First-principles data

When a Ga atom (neighbours O at 1.88, 1.88, 1.93, 1.99 and 2.02 Å; nearest metal Ga at 2.86 Å) in a-InGaZnO$_{4}$ model prepared by cooling at 270 K/ps (pristine structure from quench run 4) is calculated with r²SCAN (remark: not checked against measurements; a learned potential made the glass), the initial-state Ga 1s binding energy relative to the average for gallium in the defect-free film is 0.26 eV.